DFT results

ωB97X-D3(BJ) gives gaseous Ru(acac)2(cod)⁺ (doublet, cation of: bis(acetylacetonato)(1,5-cyclooctadiene)ruthenium) a largest O-Ru-cod angle of 135 degrees.